According to r2SCAN, CoRhAs (space group Pnma) has an imaginary part of the interband dielectric function at 3 eV of 15 and an imaginary part of the interband dielectric function at 5 eV of 9.0. At the r2SCAN level, HfTiP2 (space group P-3m1) shows an imaginary part of the interband dielectric function at 0.5 eV of 47, an imaginary part of the interband dielectric function at 0.75 eV of 42, an imaginary part of the interband dielectric function at 1 eV of 37, an imaginary part of the interband dielectric function at 1.25 eV of 31, an imaginary part of the interband dielectric function at 1.5 eV of 29 and an imaginary part of the interband dielectric function at 2 eV of 17. According to r2SCAN, MgNiGe$_3$ (space group Cmmm, No. 65) has an imaginary part of the interband dielectric function at 3 eV of 18 and an imaginary part of the interband dielectric function at 5 eV of 9.7. At the r2SCAN level, Co2Pd (space group P-3m1) shows an imaginary part of the interband dielectric function at 0.5 eV of 80, an imaginary part of the interband dielectric function at 0.75 eV of 61, an imaginary part of the interband dielectric function at 1 eV of 57, an imaginary part of the interband dielectric function at 1.25 eV of 47, an imaginary part of the interband dielectric function at 1.5 eV of 38 and an imaginary part of the interband dielectric function at 2 eV of 20.